tetragonal (P42/nmc) HfO2 with Al on 12.5% of the cation sites and compensating vacancies on 3.12% of the O sites, with the dopants clustered on neighbouring sites, stress-free, Hf28Al4O62 cell / LDA (remark: not checked against measurements; the tetragonal cell is distorted, and is tetragonal only on average) / mean optical dielectric constant: 4.89
polar orthorhombic (space group No. 29) ZrO2 with Ge on 6.25% of cation sites, the dopants arranged to fill adjacent cation planes normal to c in turn, stress-free, Zr30Ge2O64 cell / LDA (remark: not checked against measurements) / mean optical dielectric constant: 5.44